Task: estimate the r²SCAN+rVV10 with HSE06 band edges result for NaHoS2(0001) grown on CuInS2(101) (remark: 4f levels left out).
Answer: valence band step from CuInS2 to NaHoS2 1.16 eV and conduction band step from CuInS2 to NaHoS2 3.09 eV

Task: estimate the r²SCAN+rVV10 with HSE06 band edges result for R-3m Bi2Se3(0001) on Pnnm InS(100).
Answer: valence band step from InS to Bi2Se3 1.57 eV and conduction band step from InS to Bi2Se3 -0.101 eV

Task: estimate the r²SCAN+rVV10 with HSE06 band edges result for trigonal SiO2(10-10) grown on BeTe(110).
Answer: valence band step from BeTe to SiO2 -4.07 eV and conduction band step from BeTe to SiO2 1.41 eV

Task: estimate the r²SCAN+rVV10 with HSE06 band edges result for La2SiO5(10-1) grown on Ag2ZnSiS4(010).
Answer: valence band step from Ag2ZnSiS4 to La2SiO5 -1.16 eV and conduction band step from Ag2ZnSiS4 to La2SiO5 2.11 eV

Q: What does r²SCAN+rVV10 with HSE06 band edges give for LiCl(100) grown on Ba2ZrS4(001)?
A: The valence band step from Ba2ZrS4 to LiCl is -2.37 eV and the conduction band step from Ba2ZrS4 to LiCl is 4.16 eV.

Q: What does r²SCAN+rVV10 with HSE06 band edges give for AgIn5Se8(001) grown on MgO(100)?
A: The valence band step from MgO to AgIn5Se8 is 0.784 eV and the conduction band step from MgO to AgIn5Se8 is -4.73 eV.

Task: estimate the r²SCAN+rVV10 with HSE06 band edges result for Pnma YF3(101) on Fd-3m Si(111).
Answer: valence band step from Si to YF3 -7.28 eV and conduction band step from Si to YF3 1.92 eV

Q: What does r²SCAN+rVV10 with HSE06 band edges give for BAs(110) grown on orthorhombic perovskite BaTiO3(100), lattice match 3?
A: The valence band step from BaTiO3 to BAs is 2.70 eV and the conduction band step from BaTiO3 to BAs is 0.938 eV.